{"formula": "CaF₆NaNd", "sg": "P3", "xc": "r2SCAN", "remark": "4f levels left out", "calculated band gap [eV]": 8.47}